When TiNiSi$_4$ (R-3m, no. 166) is calculated with PBE (remark: doubtful: it includes the strain energy of another functional's geometry), the energy of formation is -0.34 eV per atom. We ran LDA on a two-dimensional (2D) nanosheet of hafnium ditelluride (HfTe$_2$) (P-3m1, no. 164) (1-layer slab) and found that its energy of formation is -0.74 eV per atom. We ran LDA on a two-dimensional (2D) nanosheet of BiSbTe$_3$ (P2/m, no. 10) (1-layer slab) (remark: doubtful: it includes the strain energy of another functional's geometry) and found that its energy of formation is -0.10 eV per atom. When a sheet of In2AlGaSe4 is calculated with PBEsol+D3(BJ), the energy of formation is -0.28 eV per atom. When TaRu (R-3m) is calculated with r2SCAN (remark: doubtful: it includes the strain energy of another functional's geometry), the energy of formation is -0.01 eV per atom. We ran optB88-vdW on CdPb$_3$Se$_4$ (Pm-3m, no. 221) and found that its energy of formation is -0.58 eV per atom. We ran r2SCAN on chromium tetraboride (CrB$_4$) (Immm, no. 71) (remark: doubtful: it includes the strain energy of another functional's geometry) and found that its energy of formation is -0.25 eV per atom. When a sheet of 2H-NbS2 (P63/mmc) (1 layer) is calculated with LDA (remark: doubtful: it includes the strain energy of another functional's geometry), the energy of formation is -1.17 eV per atom. When ordered AlP$_{0.75}$As$_{0.25}$ (Amm2, no. 38) is calculated with TPSS (remark: doubtful: it includes the strain energy of another functional's geometry), the energy of formation is -0.60 eV per atom. We ran PBE on ordered Hf$_{0.5}$Ti$_{0.5}$Si$_4$C$_5$ (Cm, no. 8) and found that its energy of formation is -0.17 eV per atom. We ran PBEsol on Y$_3$InAs$_2$Br$_6$ (Fmmm, no. 69) and found that its energy of formation is -1.27 eV per atom. We ran vdW-DF-cx on BiSb$_3$Se$_2$Te$_4$ (R3m, no. 160) (remark: doubtful: it includes the strain energy of another functional's geometry) and found that its energy of formation is -0.21 eV per atom. We ran SevenNet-l3i5 (machine-learned potential) on ordered Ge$_{0.375}$Sn$_{0.25}$Si$_{0.375}$ (Cm, no. 8) and found that its energy of formation is 0.08 eV per atom. When RuIr$_2$NiAl$_4$ (Pmmm, no. 47) is calculated with PET-OMat-S (machine-learned potential), the energy of formation is -0.84 eV per atom. We ran r2SCAN on In2Ga2PSb2As (P1) (remark: doubtful: it includes the strain energy of another functional's geometry) and found that its energy of formation is -0.30 eV per atom. We ran LDA on Li$_3$Cd (Fm-3m, no. 225) and found that its energy of formation is -0.19 eV per atom. When KInGa$_2$ (Fm-3m, no. 225) is calculated with MACE-MPA-0 (machine-learned potential), the energy of formation is 0.04 eV per atom. When CsKAgBiI$_5$Br (Imm2, no. 44) is calculated with WC (remark: doubtful: it includes the strain energy of another functional's geometry), the energy of formation is -1.01 eV per atom. When a sheet of InGaSe2 (P63mc) (1 layer) is calculated with PET-OMAD-S (machine-learned potential) (remark: doubtful: it includes the strain energy of another functional's geometry), the energy of formation is -0.48 eV per atom. We ran PBE on ordered CaZr$_{0.5}$Ti$_{0.5}$O$_3$ (I4/m, no. 87) and found that its energy of formation is -3.20 eV per atom. When Ge$_5$C$_3$ (P-43m, no. 215) is calculated with r2SCAN, the energy of formation is 0.57 eV per atom. We ran r2SCAN on Ti2SiGe (C2/m) (remark: doubtful: it includes the strain energy of another functional's geometry) and found that its energy of formation is -0.49 eV per atom. We ran PBEsol on ZrTiC (R3m) and found that its energy of formation is -0.67 eV per atom. We ran LDA on TiCrV$_2$O$_8$ (C2/m, no. 12) (remark: doubtful) and found that its energy of formation is -2.76 eV per atom.